Compound, Space group, Case, Theory, Work function [eV]
Ti3RhPt2(110) surface, "P4/mmm, #123", thickness t = 8.0 Å, HISS, 4.03